DFT results

Calculations on the reaction HCOOH* → HCO* + OH* on Ru(10-15) precovered with 1.8 PhEt per nm² (1.69 nm² cell, PhEt: ethylbenzene) with harmonic transition-state theory on r2SCAN+rVV10//rev-vdW-DF2 (remark: the same calculation in rev-vdW-DF2 missed its lab check on clean surfaces' barriers; an adsorbed state may be short-lived) yield a log10 of the forward rate constant in s⁻¹ (200 °C) of 9.8, a log10 of the forward rate constant in s⁻¹ (300 °C) of 10.2 and a log10 of the forward rate constant in s⁻¹ (400 °C) of 10.6.
Calculations on CHCHCHCHCCH(ads) → CHCHCCHCCH(ads) + H(ads) on the Ir(100) surface with harmonic transition-state theory on RPBE//rev-vdW-DF2 yield a log10 of the forward rate constant in s⁻¹ (200 °C) of 6.9, a log10 of the forward rate constant in s⁻¹ (300 °C) of 8.0, a log10 of the forward rate constant in s⁻¹ (400 °C) of 8.8 and a log10 of the backward rate constant in s⁻¹ (300 °C, per site at unit coverages) of 6.2.
With harmonic transition-state theory on r2SCAN+rVV10//rev-vdW-DF2, we obtain for the reaction (CH3)2NNH2* → N(CH3)2* + NH2* on Mo(110) precovered with 3.6 PF3 per nm² (1.12 nm² cell) (remark: the same calculation in rev-vdW-DF2 missed its lab check on clean surfaces' barriers; may be too fast, as any rise to the separated fragments isn't counted) a log10 of the forward rate constant in s⁻¹ (200 °C) of 8.1, a log10 of the forward rate constant in s⁻¹ (300 °C) of 9.1 and a log10 of the forward rate constant in s⁻¹ (400 °C) of 9.7.
With harmonic transition-state theory on r2SCAN+rVV10//rev-vdW-DF2, we obtain for SiH4* + F* → SiH3* + HF* on Rh(111) (11.9 F/nm² precoverage) (1.01 nm² cell) (remark: the same calculation in rev-vdW-DF2 missed its lab check on clean surfaces' barriers; it may split as it lands; a lower path, on which other bonds change too, may exist; the slab's lower magnetic state isn't used) a log10 of the forward rate constant in s⁻¹ (200 °C, per site at unit coverages) of 4.9, a log10 of the forward rate constant in s⁻¹ (300 °C, per site at unit coverages) of 6.1 and a log10 of the forward rate constant in s⁻¹ (400 °C, per site at unit coverages) of 7.0.